DFT results

At the DD-PBE0 on HSE06 geometries level, the Sc-C pair (Sc_{Al}–C_{N}) in wurtzite AlN (charge 0, spin 1/2, about C3v symmetry, nucleus: Al with 4 N at 1.90 to 1.91 Å, 2.84 Å from the atom with the most spin) (remark: the isotropic part lacks core polarization) shows a ²⁷Al Fermi contact coupling A_iso of 1.21 MHz and an axial part b of the aluminum-27 hyperfine interaction (A∥ = A_iso + 2b) of 0.37 MHz.

According to PBEsol on HSE06 geometries, the Hf-C pair (Hf_{Al}–C_{Al}) in α-Al2O3 (R-3c) (charge +1, spin 1/2, about C3 symmetry, nucleus: Al with 6 O at 1.77 to 2.21 Å, 3.0 Å from the atom with the most spin, mean of 3 alike) (remark: this charge is never the stable one; the isotropic part lacks core polarization) has a ²⁷Al Fermi contact coupling A_iso of 8.54 MHz and an axial part b of the aluminum-27 hyperfine interaction (A∥ = A_iso + 2b) of 1.23 MHz.

According to DD-PBE0 on HSE06 geometries, Al on Hf's site next to W on Hf's site in monoclinic HfO2 (P21/c) (charge 0, spin 1/2, about C1 symmetry, nucleus: Al with 6 O at 1.85 to 2.18 Å, part of the defect, 3.8 Å from the atom with the most spin) (remark: the isotropic part lacks core polarization) has a ²⁷Al Fermi contact coupling A_iso of 1.83 MHz and an axial part b of the aluminum-27 hyperfine interaction (A∥ = A_iso + 2b) of 0.47 MHz.